Simulation summary

With HSE06-D3(BJ)//r2SCAN+rVV10, we obtain for the reaction O-H* + SiH4 → O-SiH3* + H2 (first ligand exchange) on OH-terminated amorphous SiO2 (4.1 OH/nm²) (1.45 nm² slab cell) (remark: r2SCAN+rVV10 missed its lab check on barriers; one patch of a glass that a learned potential made) an activation barrier relative to the adsorbed state of 1.64 eV, an apparent activation energy (TS relative to the separated reactants) of 1.23 eV, an activation energy of the reverse reaction starting from the adsorbed products of 2.07 eV and an overall activation energy, largest rise from any state to a later one, with desorption included of 1.64 eV.

With LAK on r2SCAN geometries, we obtain for an O atom (of a hydroxyl; neighbours Zn at 2.03 Å (which has 5 O), In at 2.10 Å (5 O), Zn at 2.32 Å (6 O); H at 0.990 Å; 0.99 Å from the defect) at an O vacancy holding two H (charge +2; as one H on metal and a hydroxyl; the missing O was bonded to 3 In and 1 Ga; nearest metals Ga at 1.8 Å, In at 2.3 Å, In at 2.5 Å, In at 2.5 Å and Ga at 3.6 Å) in amorphous 2:1:2 indium-gallium-zinc oxide (remark: such values missed their lab check; a learned potential made the glass; the sign means little, as η is near 1) a NQCC C_Q for ¹⁷O of -5.28 MHz and a η (EFG) of 0.87.

Calculations on an isolated [100] wire in vacuum, 0.49 nm in diameter, of tetragonal TaP (space group I41md) (periodic Ta2P2 cell of 4 atoms, current parallel to the wire, at 300 K) with RPBE on rescaled r2SCAN geometries (remark: not checked against measurements) yield a Sharvin conductance at a Fermi-level offset of -0.2 eV of 2.03 G₀, a Sharvin conductance at a Fermi-level offset of -0.1 eV of 1.33 G₀, a Sharvin conductance at a Fermi-level offset of +0.1 eV of 0.797 G₀ and a Sharvin conductance at a Fermi-level offset of +0.2 eV of 1.18 G₀.

With r2SCAN + spin-orbit coupling + Boltzmann transport with a constant mean free path, we obtain for hexagonal YNi4B (space group P6/mmm) (DFT-r2SCAN optimised crystal structure) (remark: the same calculation in r2SCAN missed its lab check; a component's sign depends on the scattering that is assumed; so anisotropic that a polycrystal's value can lie far from the mean) an ordinary Hall coefficient R0 at 295 K in a weak field parallel to a (negative for electron-like carriers) of 0.894 ×10⁻¹⁰ m³/C, an ordinary Hall coefficient R0 in the low-field limit (T = 295 K, H ∥ c, negative for electrons) of -0.570 ×10⁻¹⁰ m³/C and a direction-averaged ordinary low-field Hall coefficient RH at 295 K (negative for electrons) of 0.406 ×10⁻¹⁰ m³/C.

Calculations on the reaction Ru(tmm)(CO)3 → Ru(tmm)(CO)2* + CO (Ru(tmm)(CO)3 = tricarbonyl(trimethylenemethane)ruthenium) at a full inhibitor layer of aniline (bound by aniline + OH* → C6H6N* + H2O; 2.3 per nm²) on hydroxylated m-ZrO2(-111) surface (4.5 bridging OH/nm²) (lateral cell area: 1.33 nm²) with HSE06-D3(BJ)//r2SCAN+rVV10 (remark: not checked against measurements) yield an apparent barrier (transition state vs. separated reactants) of 1.30 eV, an activation energy from the adsorbed state of 2.19 eV, a ΔE‡ shift of the TS level by the inhibitor (inhibited − uninhibited, best site on each) of 0.58 eV and a reaction energy with the products still adsorbed, referenced to the separated reactants of 0.81 eV.

Calculations on the reaction Ga(hfac)2* + F* + Hhfac(g) → Ga(hfac)3* + HF(g) at a top Ga atom (originally bonded to 5 F) on glassy GaF3 (lateral cell area of 1.39 nm²) with r2SCAN+rVV10 (remark: not checked against measurements; a state may be metastable; crowded by its periodic images; one site of one small amorphous model) yield a ligand-uptake reaction energy of 0.54 eV.

Calculations on the gas-phase ion-pair formation e⁻ + BEt2 → BEt⁺ (rearranged) + C2H5⁻ + e⁻ with B2GP-PLYP-D3(BJ)//ωB97X-D3(BJ) (remark: not checked against measurements) yield a 0 K thermochemical threshold energy of 11.85 eV.

With HSE06 at r2SCAN's lattice, we obtain for the (O_i + Ti_Ga) complex in β-Ga2O3 (space group C2/m) (charge state +1, 6-fold coordinated Ga site and 3-fold coordinated O site, C1 symmetry) an oxygen–oxygen bond distance in the defect centre of 1.446 Å.

With RPBE on rescaled rev-vdW-DF2 geometries, we obtain for one tungsten atom incorporated on the silicon sublattice of NiSi at 0.3 Å below the Ni/Si-terminated (111) face (b < a < c setting, W relaxes off-site) (remark: the same calculation in rev-vdW-DF2 missed its lab check on pure metals) an energy to replace one silicon atom with tungsten using the elemental solids as reservoirs of 2.52 eV and a ΔE_seg (this site minus the equivalent site at 4.9 Å depth) of -0.35 eV.

With r2SCAN meta-GGA, we obtain for an O atom (bonded to 2 In and 1 Zn; 3.31 Å from the defect) at interstitial H (charge -1; as a hydroxyl; nearest metals Ga at 2.4 Å, In at 2.6 Å, In at 2.7 Å, Zn at 3.3 Å and In at 3.6 Å) in amorphous 3:1:2 indium-gallium-zinc oxide (remark: not checked against measurements; a learned potential made the glass; it may ionize in a larger cell; metals trap two of the electrons, and in HSE06 such forms are almost never as stable as charge +1; without the cell's charged background, about 0.2 eV higher per unit of positive charge; with the core hole its sign may differ) an initial-state O 1s core-level shift (CLS) from the mean O binding energy in the defect-free film of -0.76 eV and an initial-state O 1s core-level binding energy shift relative to the same atom in the defect-free structure of -0.05 eV.

With r2SCAN meta-GGA, we obtain for the (F_i + S_O) complex in monoclinic HfO2 (space group P21/c) (-1 charge state, on the oxygen site with 3 hafnium neighbors between 2.04 and 2.14 Å) (remark: such values missed their lab check) an initial-state O 1s BE shift vs. pristine bulk (one atom at 3.4 Å from the defect center, lower-valued of 2 distinct environments there) of -0.40 eV, an initial-state O 1s core-level binding energy shift relative to the pristine crystal for an atom 3.4 Å from the defect center (higher value of 2 inequivalent site types at that distance) of -0.16 eV, an initial-state O 1s BE shift vs. pristine bulk (one atom at 3.8 Å from the defect center, lower-valued of 2 distinct environments there) of -0.34 eV and an initial-state O 1s core-level binding energy shift relative to the pristine crystal for an atom 3.8 Å from the defect center (higher value of 2 inequivalent site types at that distance) of -0.21 eV.

Calculations on gaseous SiH(NHtBu)2 (name: bis(tert-butylamido)hydridosilicon) with ωB97M-V//ωB97X-D3(BJ) yield a cation energy change on optimisation from the neutral molecule's geometry of -1.51 eV and a negative-ion energy change on relaxing from the neutral's geometry of -0.77 eV.

With r2SCAN+rVV10, we obtain for the etch step (*Si)2(*SiH)SiF + HF(g) + H2O(g) → (*Si)2SiF2 + *SiH2 + H2O(g) (HF breaking the Si-Si dimer bond, with H2O as the proton's relay; doped with As; As in place of a subsurface Si, two bonds from the site) on silicon (100) surface in the 2×1 reconstruction with one hydrogen atom at each end of every dimer (periodic slab with a lateral area of 1.18 nm²) (remark: a state is metallic, and so sensitive to the k-mesh; the saddle covers only part of the step) a Si-F distance at the transition state (a bond that the reaction forms) of 1.67 Å, a O-H distance at the transition state (a bond that the reaction forms) of 1.01 Å, a Si-H distance at the transition state (a bond that the reaction forms) of 2.08 Å, a scissile F–H bond length in the transition structure of 1.53 Å, a scissile O–H bond length in the transition structure of 1.05 Å and a TS bond distance of the Si–Si bond cleaved in the reaction of 3.26 Å.

Calculations on wurtzite GaN with 16.7% Mg and 16.7% Si on the cation sublattice ((0001) thin film under 0% biaxial strain, one quasirandom Ga32Mg8Si8N48 supercell) with r2SCAN meta-GGA (remark: the same calculation in HSE06 missed its lab check) yield a calculated electronic band gap (counting any defect levels) of 2.13 eV.

With r2SCAN+rVV10, we obtain for 1T-ZrS2 monolayer, free-standing, with one top-side S point vacancy and one Ag atom (at the transition state for crossing the sheet) a sheet deformation energy of 0.96 eV.

Calculations on wurtzite ZnO with 25% Na and 25% Ga on the cation sublattice (no applied stress, one SQS realization with cell contents Zn24Na12Ga12O48) with r2SCAN meta-GGA (remark: the same calculation in r2SCAN+rVV10 missed its lab check; the gap is narrow, which makes responses unsure) yield an in-plane optical dielectric constant (perpendicular to c) of 3.84 and an ε∞,∥ of 3.91.